Formula & Symmetry & Case & Theory & Remark & Result \\
\hline
CuCoFe$_{2}$(110) surface & Pmmm, No. 47 & 8.3 Å thick film & DFT (LDA) & - & mean density of states in a window of roughly ±0.2 eV centred on E$_{F}$ 1.102 states/eV per atom; spin polarization around the Fermi energy -59.02 %; maximum spin magnetic moment on a single atom 2.648 μ_B \\
rock-salt TiN & Fm-3m, No. 225 & neutral oxygen at an interstitial site, 32-atom cell, N-rich growth conditions & DFT-PBEsol & doubtful: it includes the strain energy of another functional's geometry & ΔE$_{f}$ 1.80 eV \\